Crystal, Symmetry, Theory, Calculated band gap [eV]
In5AlSb6, P-4m2, DFT-HSE06, 0.59